{"compound": "amorphous InGaZnO4 (cooled at 3 K/ps)", "system": "Ga atom (bonded to 4 O; 3.87 Å from the defect) at an O vacancy (charge 0; the missing O was bonded to 2 In, 1 Ga and 1 Zn; nearest metals Zn at 1.5 Å, In at 1.9 Å, Ga at 2.1 Å, In at 3.0 Å and Ga at 3.6 Å)", "method": "r²SCAN", "remark": "such values missed their lab check; a learned potential made the glass; includes a lasting rearrangement of the glass", "gallium-71 quadrupolar coupling C_Q [MHz]": 31.1, "EFG tensor asymmetry": 0.59}
{"compound": "SiO₂(101) (α-cristobalite, 4.9 F/nm²)", "system": "etch step (*O)2SiF2 + CHF3(g) → (*O)SiF3 + *OCHF2 (CHF3 breaking the Si-O back bond; once the site has reacted with 1 HF), A_cell = 1.63 nm²", "method": "r²SCAN+rVV10", "ΔZPE‡ (relative to the adsorbed state) [eV]": -0.04, "ZPE correction to the transition-state energy relative to the separated reactants [eV]": -0.02, "change in zero-point energy upon adsorption, before reaction [eV]": 0.02, "ΔZPE of reaction, from isolated reactants to product [eV]": 0.04}
{"compound": "Cu on free-standing pristine 1L h-BN under +4% biaxial strain (tensile)", "method": "RPBE on r²SCAN+rVV10 geometries", "remark": "the same calculation in r2SCAN+rVV10 missed its lab check", "Eb at the lowest-energy site, relative to the free atom (positive = bound) [eV]": -0.04, "saddle-point energy for permeation relative to the free atom [eV]": 5.59}
{"compound": "SiCl₃CH₃/W(110)", "method": "r²SCAN+rVV10//rev-vdW-DF2", "remark": "the same calculation in rev-vdW-DF2 missed its lab check on binding energies", "free energy of adsorption with harmonic vibrational contributions at 200 °C and 10 Pa [eV]": 0.44, "free energy of adsorption with harmonic vibrational contributions at 300 °C and 10 Pa [eV]": 0.68, "free energy of adsorption with harmonic vibrational contributions at 400 °C and 10 Pa [eV]": 0.92}
{"compound": "Ru", "space_group": "P63/mmc", "system": "free-standing 1.21 nm diameter [2-1-10] nanowire, 23 atoms per repeat", "method": "r²SCAN", "bond deficit of the ideal cut normalised to the bulk bond count (r_cut = 3.17 Å) [%]": 20, "undercoordinated atom fraction (as cut, before relaxation) [%]": 61}
{"compound": "Si–N bond scission by aqueous HF in the presence of H₃O⁺ for the SiH(NH₂)₂–NHSiH₃ cluster model of H-rich SiN_x or polysilazane", "system": "extra explicit H2O: 3, etchant: 1 mol/L, preassociated, mechanism: associative", "method": "PBE0-D3(BJ)/SMD//B3LYP-D4", "remark": "this method missed its lab check; probably overstates the barrier, as another protonated group would leave first; ωB97M-V's Si-N barriers are far below those from measured etch rates", "maximum Gibbs energy rise from the reactants or any minimum to a later transition state at 25 °C [kJ mol⁻¹]": 22.6, "lg(k/s⁻¹) per bond from Eyring theory at 25 °C and c(preassociated etchant) = 1 mol/L": 8.8}
{"compound": "bare Mo(110) slab", "system": "surface Mo atom (bonded to 10 Mo, and to 5 C of the adsorbate; 0.3 Å above the adsorbate-free surface's top heavy atom) beside the adsorbed product of the step C5H5* → C5H4* + H* (earlier: Cp is adsorbed alone), 0.89 nm⁻² coverage", "method": "RPBE ΔSCF on r²SCAN+rVV10 geometries", "remark": "its lab check passed, but had no case like this; the product may have lower forms", "EB(Mo 3d5/2) (EF = 0, calibrated to one experimental line) [eV]": 228.09, "ΔBE(Mo 3d5/2) vs. the substrate peak [eV]": 0.20}
{"compound": "adlayer of atomic Ni on Ni-terminated δ-Ni2Si(100) (axes b < a < c)", "system": "slab cell with a surface area of 1.05 nm²", "method": "rev-vdW-DF2", "remark": "the program warned about an electronic state", "work function at an adsorbate density of 3.8 nm⁻² [eV]": 4.77, "mean Bader partial charge summed over each adsorbate, at 3.8 adsorbates per square nanometer [e]": -0.13}
{"compound": "dissociative electron capture by gaseous CoOBr₂ to give CoBr₂ + O⁻", "method": "ωB97M-V//ωB97X-D3(BJ)", "remark": "not checked against measurements; unsure, as CCSD(T) disagrees", "minimum energy thermochemically required for the reaction at 0 K [eV]": -0.10}
{"compound": "chlorine-modified silicon (100) (starting surface: clean, p(2×2) asymmetric dimers, amount added: 6.8 atoms/nm²)", "system": "recoil ejection of Cl from the surface, outermost Cl coordinated to 1 Si of the surface, kicked straight out along the normal, lateral cell area 1.18 nm², 0 K", "method": "r²SCAN", "remark": "Bader's method divides the host's own bonds unreliably", "average Bader charge on the bonded Si neighbours prior to recoil [e]": 0.67}
{"compound": "perovskite-type NaTaO₃", "system": "(001) film at +3% biaxial strain, space group Cc, pseudocubic axes a ≤ b", "method": "PBEsol", "remark": "not checked against measurements", "a [Å]": 4.007, "b-axis length [Å]": 4.007, "unit cell parameter c [Å]": 3.854, "volume per f.u. [Å3]": 61.88, "mean interoctahedral B–X–B bond angle [°]": 162.4}
{"compound": "4H-SiC", "space_group": "P63mc", "system": "Pb on Si's site, 4H polytype, hexagonal (h) Si site, neutral, 1e20 defects/cm³, 300 K, relaxation-time approximation", "method": "r²SCAN + T-matrix and Boltzmann transport", "remark": "this method missed its lab check", "phonon frequency at 50% thermal conductivity accumulation [THz]": 6.7, "phonon mean free path at 50% cumulative thermal conductivity [nm]": 77}
{"compound": "antiparallel-stacked SnSe₂ bilayer in the AbC AcB configuration", "system": "stacking read from the bottom up, capitals denote anions, doped in a symmetric double-gate geometry, carrier temperature 300 K, ions clamped, steps taken as upper minus lower vacuum after extrapolating each to halfway between the outermost atomic planes", "method": "LDA", "remark": "the same calculation in r2SCAN+rVV10 missed its lab check", "potential step ΔV at 3×10¹³ cm⁻² hole doping [mV]": 22.4, "potential step ΔV at 1×10¹³ cm⁻² hole doping [mV]": 31.9, "potential step ΔV at 0.3×10¹³ cm⁻² hole doping [mV]": 36.8, "ΔV (undoped) [mV]": 39.2, "electrostatic potential difference across the stack at an electron concentration of 0.3×10¹³ cm⁻² [mV]": 34.7, "electrostatic potential difference across the stack at an electron concentration of 1×10¹³ cm⁻² [mV]": 24.8}
{"compound": "non-crystalline In–Ga–Zn oxide with [In]:[Ga]:[Zn] = 2:1:2", "system": "O atom (bonded to 2 In, 1 Ga and 1 Zn at 1.87 to 2.35 Å), sample 4, generated by quenching, no defect introduced", "method": "HSE06 on r²SCAN geometries", "remark": "such values missed their lab check; a learned potential made the glass", "C_Q(¹⁷O) [MHz]": -3.49}
{"compound": "gaseous CuCl(C2Me2)⁺", "system": "doublet, cation of: (2-butyne)chlorocopper", "method": "ωB97X-D3(BJ)", "R_Cu–Cl [Å]": 2.045, "distance between the central Cu atom and a coordinating C atom [Å]": 2.076, "C2Me2-Cu-Cl angle [degrees]": 180}
{"compound": "the reaction SiOCH(CH2N(CH3)2)(CH3)* → dmap* + Si* on Ni/Si-terminated NiSi(111)", "system": "dmap: 1-dimethylamino-2-propoxide", "method": "harmonic transition-state theory on r²SCAN+rVV10//rev-vdW-DF2", "remark": "the same calculation in rev-vdW-DF2 missed its lab check on barriers; a lower path, on which other bonds change too, may exist; a much lower path may exist", "log10 k_fwd (s⁻¹) at 200 °C": -0.9, "log10 k_fwd (s⁻¹) at 300 °C": 1.5, "log10 k_fwd (s⁻¹) at 400 °C": 3.3, "300 °C reverse rate constant per site at unit coverages, log10(k/s⁻¹)": -0.2}